First-principles data

We ran HSE06 on r2SCAN+rVV10 geometries on H on the O site at the 180° domain boundary on the (213̄0) plane in wurtzite ZnO (stepped IDB* (a kink each 2½ cells), propagating through movement of those kinks, net defect charge +1, one defect in each 89 Å² of wall) (remark: not checked against measurements; uncorrected for its images' field, which can attract the wall) and found that its energy of attraction between the defect and the domain wall (negative if they repel) is 0.226 eV and its absolute energy difference between the two domains is 0.004 eV.
We ran optB88-vdW//rev-vdW-DF2 on the surface reaction C₂H₂_ads → CHC_ads + H_ads on single-crystal Ir(111) (remark: not checked against measurements) and found that its reaction energy at infinite separation of the adsorbed species is 0.61 eV.
We ran optB88-vdW//rev-vdW-DF2 on SiH₂Br* decomposition to SiH₂* + Br* on the Si termination of C49-TiSi₂(021) in the a < c < b cell setting (remark: not checked against measurements) and found that its reaction energy at infinite separation of the adsorbed species is -0.33 eV.
When an O atom (bonded to 4 In; 2.79 Å from the defect) at interstitial H (charge -1; as H on metal; nearest metals Zn at 1.8 Å, In at 1.8 Å, In at 2.6 Å, In at 3.2 Å and Ga at 3.3 Å) in amorphous InGaZnO₄ is calculated with r2SCAN (remark: not checked against measurements; a learned potential made the glass; usually not the lowest form at this charge; includes a lasting rearrangement of the glass; without the cell's charged background, about 0.2 eV higher per unit of positive charge; with the core hole its sign may differ), the initial-state contribution to the O 1s binding energy shift from the average over O atoms in the defect-free film is -0.45 eV and the initial-state O 1s core-level binding energy shift relative to the same atom in the defect-free structure is -0.09 eV.
We ran LAK ΔSCF on r2SCAN geometries on a Zn atom (neighbours O at 2.00, 2.01 and 2.08 Å; H at 1.58 Å; nearest metal Zn at 3.08 Å; 1.58 Å from the defect) at interstitial H (charge -1; as H on metal; nearest metals Zn at 1.6 Å, Zn at 1.9 Å, Zn at 2.8 Å, Zn at 3.0 Å and In at 3.1 Å) in amorphous 2:1:3 indium-gallium-zinc oxide (remark: not checked against measurements; a learned potential made the glass; the structure isn't a minimum in HSE06; usually not the lowest form at this charge; without the cell's charged background, about 0.2 eV higher per unit of positive charge) and found that its Zn 2p core-level shift (CLS) from the mean Zn binding energy in the pristine film is 0.66 eV.
When Cl atom transfer from adsorbed TaCl₅ to the Al-terminated Al₃Ta(110) surface, leaving TaCl₄* is calculated with rev-vdW-DF2 (remark: this method puts whole depositions too far uphill; the program warned about an electronic state), the reaction energy at infinite separation of the adsorbed species is -0.96 eV.
We ran r2SCAN+rVV10 on rescaled rev-vdW-DF2 geometries on one In atom filling a single Al vacancy 4.2 Å beneath the Al/Ni-terminated (110) facet of NiAl (remark: the same calculation in rev-vdW-DF2 missed its lab check on pure metals) and found that its E_subst for In replacing Al, with μ(In) = E(InH₃, gas) − (3/2)E(H₂, gas) and μ(Al) = E(solid Al) per atom is -0.48 eV.
When the pre-reactive complex for HfI₄ + SiH(OSiH₃)₃ → Hf(Si(OSiH₃)₃)I3 + HI (gas phase) (singlet; second reactant: a molecular model of a hydride; surface modeled: silica) is calculated with r2SCAN-D4//ωB97X-D3(BJ) (remark: not checked against measurements), the enthalpy relative to the separated reactants at 298 K is -20.5 kJ/mol.